Crystal; Symmetry; System; Functional; Result
FeTeSe; P2/m; -; PBEsol; mean density of states in a window of roughly ±0.2 eV centred on E_F 0.239 states/eV per atom
PdRb₂H₆; Fm-3m; (001) biaxial strain, ε = +1%; PBEsol; volume per atom 17.0 Å³/atom